Calculated properties

We ran HSE06, on the structure from r2SCAN, of the electrons alone, at long wavelengths on Gd₂Si₂O₇ (gadolinium pyrosilicate) (No. 12) and found that its Δn is 0.068 and its refractive index is 1.741.
We ran r2SCAN meta-GGA on CuHgZnGaTe₄ (No. 82) and found that its formation energy with respect to competing phases is 11 meV/atom.
We ran DFT (PBEsol) on Sc3TiPt4 (Im-3m) and found that its heat of formation is -1.1 eV atom⁻¹.
We ran r2SCAN meta-GGA on ThCoBi (F-43m) and found that its r2SCAN high-frequency relative permittivity is 22.84.